First-principles data

With DFT-r2SCAN, we obtain for Mn substituting for Sn in rocksalt SnTe (substituted fraction x = 1/16) a substitution energy E_sub of -0.33 eV.
Calculations on Au substituting for Pd (4-fold site) in Y2Pd3RhGe4 [C222, No. 21] (substituted fraction x = 1/9) with DFT-PBEsol (remark: doubtful: it relaxed to a cell whose proportions differ from the given one's by over 8%) yield a near-Fermi-level density of states (DOS, window half-width ≈ 0.4 eV) of 0.495 states/eV per atom.
Calculations on Nb4WC2N3 [P-6m2, No. 187] with DFT-PBEsol yield a near-Fermi-level density of states (DOS, window half-width ≈ 0.4 eV) of 0.335 states/eV per atom.
With DFT-r2SCAN, we obtain for the (11-20) surface of RbPbTlBr6 [P312] (7.5 Å film) an E_vac − E_CBM of 4.85 eV.
Calculations on In3Sn5 [Pmmm, No. 47] with DFT-PBEsol yield a near-Fermi-level density of states (DOS, window half-width ≈ 0.4 eV) of 0.507 states/eV per atom.
Calculations on O substituting for N (site 2 of 4) in HfZr4CN4 [I4mm, No. 107] (substituted fraction x = 1/20) with DFT-HSE06 yield a substitution energy E_sub of -1.50 eV.
Calculations on La2PtCu3Al4 [P-4m2, No. 115] with DFT-PBEsol yield a near-Fermi-level density of states (DOS, window half-width ≈ 0.4 eV) of 0.651 states/eV per atom.
Calculations on the (100) surface of HfCuGe2 [P4/nmm] (3.8 Å film) with DFT (LDA) yield a near-Fermi-level density of states (DOS, window half-width ≈ 0.2 eV) of 0.465 states/eV per atom.
With PET-OMat-S (machine-learned potential), we obtain for CoAl2TeO8 (100) [Cmmm, No. 65] (9.2 Å thick film) a specific surface energy of 1.42 J/m².
Calculations on the neutral vanadium vacancy in Ta2V3Ni [R-3m, No. 166] (24 atoms/cell) with DFT-PBEsol yield a near-Fermi-level density of states (DOS, window half-width ≈ 0.4 eV) of 1.162 states/eV per atom.
With DFT-HSE06, we obtain for the (110) surface of SrAuBi [F-43m] (7.5 Å film) a theoretical band gap Eg of 0.77 eV.
Calculations on Hg substituting for Au in AuZnGe [F-43m, No. 216] (substituted fraction x = 1/8) with DFT-PBEsol (remark: doubtful) yield a substitution energy E_sub of 0.80 eV.
With DFT-HSE06, we obtain for Pd [R-3m, No. 166] a near-Fermi-level density of states (DOS, window half-width ≈ 0.2 eV) of 1.739 states/eV per atom and a mean Fermi velocity ⟨vF⟩ of 2.940 10⁵ m/s.
Calculations on W5Ag2 (110) [C2/m, No. 12] (13.1 Å thick film) with PET-MAD-S 1.6 (machine-learned potential) yield a specific surface energy of 2.83 J/m².
Calculations on Pd2PtAu7Ag [Cm] with PET-OMat-S (machine-learned potential) yield a transverse sound velocity vt of the polycrystalline aggregate of 1.291 km s⁻¹ and a Debye temperature from elastic constants of 169.0 K.
With DFT-r2SCAN, we obtain for Y5S7 [C2/m, No. 12] an a of 12.85 Å, a unit cell dimension b of 3.811 Å and a unit-cell parameter c of 11.61 Å.
Calculations on In substituting for Mg in MgO2 [Pa-3, No. 205] (6.25% In-doped) with rev-vdW-DF2 yield a net spin magnetisation per cell of 0.999 Bohr magnetons and a largest single-site spin moment (m_max) of 0.398 Bohr magnetons.
With DFT-r2SCAN, we obtain for In5PAs2Sb2 (100) [I-4m2, No. 119] (8.8 Å thick film) an ionization potential (IP) of 4.82 eV.
With PET-MAD-S 1.6 (machine-learned potential), we obtain for AlVO4 [C2/m, No. 12] an arithmetic mean of the Voigt and Reuss shear moduli of 82.76 GPa, a modulus of elasticity (Hill average) of 212.2 GPa, a Poisson's ratio νH in the Hill approximation of 0.282, a polycrystalline longitudinal elastic wave velocity vl of 8.591 km s⁻¹, a transverse sound velocity vt of the polycrystalline aggregate of 4.733 km s⁻¹ and a Debye temperature from elastic constants of 714.2 K.
Calculations on K2NaIrCl6 [I4/m, No. 87] with ωB97X yield a theoretical widest DOS gap near the Fermi level EF of 8.661 eV and a theoretical E_LUMO − E_HOMO of 8.661 eV.
With HISS, we obtain for neutral Ge on the Sn site in SnGe6 [P-1, No. 2] (28 atoms/cell) a theoretical widest DOS gap near the Fermi level EF of 0.508 eV and a theoretical E_LUMO − E_HOMO of 0.508 eV.
Calculations on CaLa2RhS6 [R-3] with DFT-HSE06 (remark: doubtful: the cells may be in different spin or electronic states, so their differences needn't come from the stated change) yield a theoretical band gap Eg of 0.00 eV.
With DFT-HSE06, we obtain for neutral Zr on the Te site in a sheet of ZrTeS4 (36 atoms/cell) a theoretical widest DOS gap near the Fermi level EF of 2.064 eV and a theoretical E_LUMO − E_HOMO of 2.064 eV.
With DFT-HSE06, we obtain for WCoPt (110) [Imm2, No. 44] (10.9 Å thick film) a near-Fermi-level density of states (DOS, window half-width ≈ 0.2 eV) of 0.520 states/eV per atom.